hexagonal V3Tc4B3 in P63mc by r2SCAN meta-GGA => atomic volume 11 Å^3/atom
tetragonal Na7AsTe2 in I4/mmm by r2SCAN meta-GGA => atomic volume 28 Å^3/atom